Computed values

[r²SCAN] Ta2VAu2C2 [R-3m]: cell volume per atom = 13.5 Å³/atom
[r²SCAN] NiZrTe2 [P3m1]: calculated minimum direct band gap = 0.80 eV
[r²SCAN] Ba2CuNbO6 [Fm-3m]: cell volume per atom = 13.1 Å³/atom
[B3LYP] BeCd7SnSi7As12P4 [P1]: formation energy ΔEcp relative to the most competing phases = 35 meV per atom
[HSE] Ba2AgInTe3 [Cmce]: calculated VBM–CBM gap = 0.69 eV
[r²SCAN] BaLa3SbTe3 [P4/mmm]: cell volume per atom = 36.6 Å³/atom
[r2SCAN+rVV10] K2Sc6Te9 [P63/mcm], (0001) surface: surface energy γ = 0.35 J/m²
[r²SCAN] PbVO3 [P4mm], (101) surface (remark: may be polar): surface energy γ = 0.70 J/m²
[r2SCAN+rVV10] Ra2N [R-3m]: E_f = -0.43 eV per atom
[r²SCAN] Ti3Ru6AlSi2 [Fddd], neutral missing titanium atom, in the titanium-rich limit: E_f = 4.78 eV
[r²SCAN] Ni2SbTe [P-3m1]: D_calc = 8.03 g/cc, formation energy ΔEcp relative to the most competing phases = 85 meV per atom, cohesion energy = 3.68 eV per atom, DOS at the Fermi level = 0.56 per eV per atom
[r²SCAN] LiTa5O13 [Pmc21], without spin polarization: D_calc = 8.48 g/cc, cohesion energy = 7.16 eV per atom
[r²SCAN] SrRh2O4 [Pnma]: D_calc = 7.38 g/cc, formation energy ΔEcp relative to the most competing phases = -36 meV per atom, cohesion energy = 5.04 eV per atom
[HSE] CsTaW8Se6S12 [P63/mmc]: calculated minimum direct band gap = 2.11 eV
[r2SCANh] Mg3SeS2 [Cc]: magnetization M = 0.00 μB/atom
[OFR2] Rh2Ti2V2N3 [P-3m1]: E_f = -1.22 eV per atom
[r2SCAN+rVV10] CsGe2Nb8Te8 [P422]: E_f = -0.68 eV per atom
[r2SCAN+rVV10] TiNiAl2 [Cmcm]: D_calc = 4.68 g/cc, formation energy ΔEcp relative to the most competing phases = 48 meV per atom, cohesion energy = 4.87 eV per atom, DOS at the Fermi level = 0.38 per eV per atom
[r²SCAN] RaBa12O6(O2)7 [I4/mmm]: cell volume per atom = 18.5 Å³/atom
[r2SCAN+rVV10] ordered Ga0.5Al0.5Te [Cmc21], neutral missing aluminum atom: change in net spin moment caused by a single vacancy = 0.00 μ_B
[HSEsol] GdIn12Al3F24 [Fmmm] (remark: the magnetic order is undecided): maximum magnetic moment on an individual atom = 6.83 μ_B, volume magnetization μ0M = 0.11 T, energy advantage of parallel spin alignment over the best alternative arrangement = 0.0 meV per magnetic atom
[r²SCAN] Pt13Ag13B [R3]: cell volume per atom = 15.9 Å³/atom
[the study of doping limits (r2SCAN, against HSE06's band edges)] Mg24Zn7RuO32 [Pm-3m]: n-type doping limit below the conduction band minimum = 2.45 eV
[r²SCAN] CsTa3Si6N12 [P-62m] (remark: the magnetic order is undecided): maximum magnetic moment on an individual atom = 0.06 μ_B, volume magnetization μ0M = 0.02 T, spin polarization ratio at the Fermi energy (absolute value) = 19 %, energy advantage of parallel spin alignment over the best alternative arrangement = 2 meV per magnetic atom
[r²SCAN] TlLuF6 [R-3], (01-12) surface: E_ads of CO (this calculation's functional) = -0.63 eV
[r²SCAN] Sc4W4C7 [R3m]: magnetization M = 0.00 μB/atom
[r2SCAN+rVV10] Rb3Al2H3F6 [P63/m]: calculated VBM–CBM gap = 4.64 eV
[r²SCAN] Li12SiCl16 [I-43m]: magnetization M = 0.00 μB/atom
[r²SCAN] ScFe4Co3 [P4/mmm], (104) surface: surface energy γ = 2.26 J/m²
[r²SCAN] ordered Sc3In0.5Ga0.5 [Fm-3m]: compression modulus = 67 GPa
[r2SCAN+rVV10] CsZn2AlTe4 [C2221], (010) surface: ionization potential (semilocal DFT) = 1.71 eV, semilocal EA = -0.01 eV
[r²SCAN] Ti2InB2 [P-6m2], interstitial H: binding energy (BE) of one additional H atom = 0.25 eV, relaxation volume Ω_rel of an interstitial hydrogen atom = 1.2 Å³, change in the cell's net magnetic moment due to a single hydrogen interstitial = 0.00 μ_B